First-principles data

## CdHg3STe3 in Amm2, +1.6% biaxial strain in the (001) plane
GAM results
strain energy per atom: 1.509 meV atom⁻¹
mean in-plane normal stress in the tension-positive convention: 0.478 GPa

## Pd8Zr in I4/mmm
PBEsol results
elastic constant C33: 247.7 GPa
elastic constant C44: 97.89 GPa
frequency of the highest optical mode at Γ in the computed cell: 203.2 cm⁻¹
Poisson's ratio (Hill): 0.346
polycrystalline P-wave velocity: 4.994 km s⁻¹
vt (polycrystal): 2.423 km s⁻¹